DFT results

DFT-HSE06 run on CaCoGe (P4/nmm, #129), at 6 gigapascals finished: single-crystal elastic constant C33 = 132.5 GPa, single-crystal elastic constant C44 = 44.37 GPa, Poisson's ratio νH in the Hill approximation = 0.253, aggregate compressional wave velocity VP = 5.716 km/s, transverse elastic wave velocity in the polycrystal = 3.289 km/s, θD from the mean sound velocity = 420.1 K
DFT-r2SCAN run on Zn2Hf2GeO8 (C2/m, #12) finished: calculated Eg^dir = 3.341 eV
PET-MAD-S 1.6 (machine-learned potential) run on Sn3S4SeTe (P3m1, #156) (remark: doubtful: it includes the strain energy of another functional's geometry) finished: ΔEf = -0.40 eV/atom
HISS+SOC run on Ti6TeS (Amm2, #38), Amm2 chemical order, 67% hetero-pairs finished: calculated band gap = 0.00 eV
rVV10 run on SbPS (P4/nmm) (remark: without LO-TO splitting) finished: highest-frequency Γ mode without LO–TO splitting = 204 cm-1
DFT-r2SCAN run on SrHfS3 (Cmcm) finished: mass per unit volume = 5.129 g cm⁻³, mean nearest-neighbour (NN) spacing = 2.615 angstrom, lattice parameter a = 9.703 angstrom, lattice parameter b = 9.788 angstrom, lattice parameter c = 9.880 angstrom, mean bond length between the S site and its 2 nearest neighbours = 2.516 angstrom
DFT (LDA) run on Nb2WReSe8 (Pmm2, #25) finished: net magnetization = 0.00 μ_B/atom
DFT-PBEsol run on bismuth tetroxide (BiO2) (P42/mnm, #136), TiO2 (rutile) type input geometry finished: DOS within ~0.4 eV of EF = 0.362 states/eV per atom
DFT-PBEsol run on NbNi2Al5 (I4/mmm) finished: lowest zone-centre optic mode frequency (negative when imaginary) = 148.4 cm-1
r2SCAN+D3(BJ) run on C7H4Cl2O (P21, #4), at 4 gigapascals (remark: without LO-TO splitting) finished: highest-frequency Γ mode without LO–TO splitting = 3245 cm-1
DFT (LDA) run on CaCdZn2O4 (P3m1, #156) finished: volume per atom = 13.8 Å³/atom
SevenNet-l3i5 (machine-learned potential) run on ZrMnRh2 (P4/mmm, #123) finished: compression modulus = 172 GPa
DFT-PBEsol run on Co2CuAl4 (I4/mmm, #139) finished: DOS within ~0.2 eV of EF = 0.800 states/eV per atom, Voigt–Reuss–Hill shear modulus = 60.49 GPa, Hill-averaged Young's modulus = 154.3 GPa, single-crystal elastic constant C11 = 199.1 GPa, single-crystal elastic constant C13 = 85.57 GPa, single-crystal elastic constant C33 = 157.9 GPa
SCAN run on Bi2PS (R-3m, #166) (remark: doubtful: it includes the strain energy of another functional's geometry) finished: ΔEf = 0.07 eV/atom
rVV10 run on Mo4TiSSe9 (P3m1, #156) finished: ΔEf = -0.55 eV/atom
PET-OMat-S (machine-learned potential) run on WIrCo2 (Cmcm, #63) finished: lowest zone-centre optic mode frequency (negative when imaginary) = 91.14 cm-1